substitutional Rh on the W site in amorphous Ni55W45, mean over sites; RPBE on r²SCAN geometries (remark: the same calculation in r2SCAN missed its lab check; a learned potential made the glass; only 1 site gave a value; sites were chosen for an easy hop of the host's atom); activation energy of the vacancy hop relative to that of W itself (difference in barriers minus vacancy binding) -0.47 eV
B on W's site in amorphous WN, mean over sites; PBEsol on r²SCAN geometries (remark: not checked against measurements; a learned potential made the glass; some hops differ from the host atom's; only 2 sites gave a value; sites were chosen for an easy hop of the host's atom); activation energy of the vacancy hop relative to that of W itself (difference in barriers minus vacancy binding) -0.24 eV